Task: estimate the the study of a defect in DD-RSH-CAM (on r2SCAN's structures) result for a S-site vacancy in BeLiKS2 (I-4m2, tetragonal).
Answer: DD-RSH-CAM acceptor ionisation energy of the defect, measured from the valence band edge 4.74 eV, DD-RSH-CAM energy separation between the deepest defect level and the nearer of the VBM and CBM 2.60 eV and EC − ED of the anion vacancy (DD-RSH-CAM) 1.80 eV